crystal, space group, case, method, remark, result
monoclinic zirconium(IV) oxide, -, carbon–hafnium complex (C_O–Hf_Zr), DFT-r2SCAN, C_O–Hf_Zr(+6) may not be converged, trap level E_t − E_v (6+/4+) 1.63 eV
Ga₂AlSb₃, I4̄m2, "silicon-for-aluminum substitution (Si_Al), at the allowed chemical potentials that minimize its formation energy", r2SCAN+rVV10 with HSE06 band edges, -, defect formation energy with E_F halfway between the VBM and CBM 0.83 eV